First-principles data

crystal & symmetry & system & method & result \\
\hline
Co$_2$Fe$_5$Ni & Cmm2 & +1% [100] uniaxial strain & EAM (force field) & strain energy E$_s$ 0.267 meV per atom; stress along the uniaxial loading direction (positive for tension) 0.754 GPa \\
C10H8Br2F2N2Ni & P-1 & at 0.5 GPa & r²SCAN+rVV10 & average volume per atom 11 Å³/atom \\